Simulation summary

According to r2SCAN meta-GGA, orthorhombic ZrMoN₂ (Pnma, orthorhombic) has a R at λ = 450 nm of 43 %, a R at λ = 550 nm of 44 %, a R at λ = 633 nm of 41 % and a R at λ = 650 nm of 41 %.
At the r2SCAN shifted to the HSE06 gap level, orthorhombic ScNbPd₂Sn₂ (Pmn2₁, orthorhombic) shows a calculated absorption onset energy minus bandgap of 0.61 eV, a lowest photon energy with direct absorption coefficient α_dir ≥ 10 μm⁻¹ of 1.39 eV, an α_direct at λ = 589 nm of 64 per μm and a η_max of an ideal 0.5 μm thick solar cell (direct transitions only) of 12.1 %.
At the r2SCAN+rVV10 shifted to the HSE06 gap level, MoO2Br2 (Cc) shows a calculated absorption onset energy minus bandgap of 0.17 eV, a lowest photon energy with direct absorption coefficient α_dir ≥ 10 μm⁻¹ of 2.37 eV, an α_direct at λ = 589 nm of 0.00 per μm and a η_max of an ideal 0.5 μm thick solar cell (direct transitions only) of 15.8 %.
According to r2SCAN+U, orthorhombic Sr₂VO₄ (Pna2₁, orthorhombic) has an effective mass of electrons of 12.00 m₀.